First-principles data

[PBEsol] tetragonal Bi2CuO4 (P4/ncc), Ni dopant on a Bi site, sublattice concentration 1/8 (remark: not the ground state; doubtful: the cells may be in different spin or electronic states, so their differences needn't come from the stated change): spin polarisation of the electronic states near the Fermi level = 4.58 %, total magnetic moment per cell = 2.723 Bohr magnetons
[TASK] rhombohedral Na2UI6 (R-3), two-dimensional crystal, 2-layer slab: calculated E_gap = 0.82 eV
[HSE06] tetragonal Ta6VRu (I4/mmm), Ag dopant on a Ru site, sublattice concentration 1/4: electronic density of states near the Fermi level (within about 0.4 eV) = 0.738 states/eV per atom
[HSE06] L12 TiRh3, Re dopant on a Ti site, sublattice concentration 1/8: substitution energy E_sub = 1.88 eV
[WC] monoclinic Li2AgAsSeS3 (Cm): calculated E_gap = 1.11 eV
[PBEsol] tetragonal Mg2SeTe (I-42d), (110) surface plane, film thickness 8.8 Å: surface formation energy = 0.42 J m⁻²
[PBEsol] Ti2CuAl3 (P63/mmc): density ρ = 4.474 g/cm^3, mean NN distance = 2.580 Å, lattice parameter along the a axis = 5.129 Å, unit-cell edge length c = 7.828 Å, average distance between Cu and its 6 nearest neighbours = 2.470 Å
[HSE06] monoclinic ZrTa2C3 (C2/c), (010) surface plane, film thickness 4.8 Å: work function Φ = 3.37 eV
[PBEsol+DMFT] Hf2TiN3 (P21/m), (100) surface, 5.4 Å film: largest long-lived d-shell local moment in the paramagnetic state = 0.082 Bohr magnetons, highest instantaneous on-site magnetic moment of the d electrons = 1.370 Bohr magnetons, m*/m_band = 1.049
[MS-B86bl] orthorhombic Pu (Fddd), (010) surface plane, film thickness 12.4 Å: work function Φ = 2.90 eV
[HSE06] monoclinic Pb3SnS3Se (Cm), neutral antisite Se on the Sn sublattice (next to 3 S and 3 Se), pure-element reservoirs, 48-atom supercell (remark: doubtful: it includes the strain energy of another functional's geometry): formation energy E_f = 1.62 eV
[LDA] trigonal Y3SeS2 (P-3m1), neutral interstitial S, pure-element reservoirs, 24-atom supercell (remark: doubtful: it includes the strain energy of another functional's geometry): formation energy E_f = 0.49 eV